1. Sn4S5Se3 (Cm), +0.8% uniaxial strain along [100]: DFT (PBEsol) strain energy 0.285 meV per atom, uniaxial normal stress (compression negative) 0.502 GPa